First-principles data

formula & case & method & remark & ⟨τ_ph-def⁻¹⟩ at 2 THz [ns⁻¹] & ⟨τ_ph-def⁻¹⟩ at 3 THz [ns⁻¹] & ⟨τ_ph-def⁻¹⟩ at 4 THz [ns⁻¹] & ⟨τ_ph-def⁻¹⟩ at 6 THz [ns⁻¹] & ⟨τ_ph-def⁻¹⟩ at 8 THz [ns⁻¹] & ⟨τ_ph-def⁻¹⟩ at 12 THz [ns⁻¹] \\
\hline
zincblende silicon carbide & Se substitutional on C (Se_C), charge +2, defect conc. 1E20 cm-3, w/o free-carrier scattering & PBEsol (partly with r2SCAN force constants) + T-matrix and Boltzmann transport & the same calculation in r2SCAN missed its lab check on dopants that give free carriers; the defect's scattering is probably a little low & 0.67 & 5.8 & 59 & 160 & 110 & 110 \\